| Formula | System | Theory | Remark | Result |
|---|---|---|---|---|
| (110) surface of molybdenum with a 2×1 superstructure of oxygen in threefold hollows at half-monolayer coverage | C atom (bonded to 3 H and C; one of 3 alike) of intact adsorbed tBuCOOH, coverage = 0.89/nm2 | r2SCAN on r2SCAN+rVV10 geometries | - | ground-state partial charge on C from Bader analysis 0.00 e; difference between the highest and lowest initial-state C 1s shifts of like atoms 0.32 eV |
| β-Si3N4(0001) slab terminated by 6.0 NH2 and 6.0 NH per square nanometer of surface | C atom (in C5MoO5; bonded to O and Mo; C-O 1.15 Å, C-Mo 2.04 Å; one of 4 alike) of the adsorbed product of the step Mo(CO)6 → Mo(CO)5* + CO, coverage = 0.67/nm2 | r2SCAN on r2SCAN+rVV10 geometries | the product may have lower forms | ground-state partial charge on C from Bader analysis 0.85 e; net Bader charge of the core-ionized carbon atom, core-hole charge included 0.30 e; adsorbate's uptake of Bader electrons in response to core ionisation (overstates the charge transfer) 0.13; difference between the highest and lowest initial-state C 1s shifts of like atoms 0.14 eV |
| α-cristobalite SiO2(101) with 4.9 single silanols per nm² | C atom (in C7H15N2, which has no bond to the surface; bonded to N and 2 C; one of 2 alike) of reacted N,N'-dimethyl-2,4-pentanediimine (enamine) (turned into C7H15N2 (with H from the slab, with no bond to the surface)), coverage 0.61 per nm² | r2SCAN on r2SCAN+rVV10 geometries | other products may be lower | ground-state partial charge on C from Bader analysis 0.45 e; net Bader charge of the core-ionized carbon atom, core-hole charge included -0.67 e; adsorbate's uptake of Bader electrons in response to core ionisation (overstates the charge transfer) 0.08 |
| HfO2(-111) (monoclinic, fluorinated, F coverage 18.3 nm⁻²) | C atom (bonded to 3 F and C; one of 2 alike) of intact adsorbed hexafluoroacetylacetone (enol), coverage = 0.76/nm2 | r2SCAN on r2SCAN+rVV10 geometries | the surface is metastable, as it has a lower form; a bond of the surface opens | ground-state partial charge on C from Bader analysis 1.90 e; net Bader charge of the core-ionized carbon atom, core-hole charge included 0.94 e; adsorbate's uptake of Bader electrons in response to core ionisation (overstates the charge transfer) 0.07; difference between the highest and lowest initial-state C 1s shifts of like atoms 0.14 eV |
| TiN(100) (clean surface) | C atom (bonded to 2 H and 2 C; one of 2 alike) of intact adsorbed 3-hexyne, coverage = 0.86/nm2 | r2SCAN on r2SCAN+rVV10 geometries | a bond of the surface opens | ground-state partial charge on C from Bader analysis 0.01 e |
| chlorine-passivated Si(100)-2×1 surface with a single Cl on every dimer atom | C atom (bonded to H, C and N; one of 2 alike) of intact adsorbed imidazole, coverage = 0.85/nm2 | r2SCAN on r2SCAN+rVV10 geometries | a bond of the surface opens | ground-state partial charge on C from Bader analysis 0.35 e; difference between the highest and lowest initial-state C 1s shifts of like atoms 0.18 eV |
| pristine Ru(0001) | C atom (bonded to H and 2 O) of intact adsorbed HCOOH, coverage = 0.99/nm2 | r2SCAN on r2SCAN+rVV10 geometries | at best metastable, as a reacted form is lower | ground-state partial charge on C from Bader analysis 1.61 e; net Bader charge of the core-ionized carbon atom, core-hole charge included 0.38 e; adsorbate's uptake of Bader electrons in response to core ionisation (overstates the charge transfer) 0.94 |
| bare Rh(111) | C atom (bonded to 3 H and Si; C-Si 1.86 Å; one of 5 alike) of intact adsorbed SiMe3(NHSiMe3), coverage 1.01 per nm² | r2SCAN on r2SCAN+rVV10 geometries | at best metastable, as a reacted form is lower | ground-state partial charge on C from Bader analysis -0.72 e; net Bader charge of the core-ionized carbon atom, core-hole charge included -1.42 e; adsorbate's uptake of Bader electrons in response to core ionisation (overstates the charge transfer) 0.35; difference between the highest and lowest initial-state C 1s shifts of like atoms 0.19 eV |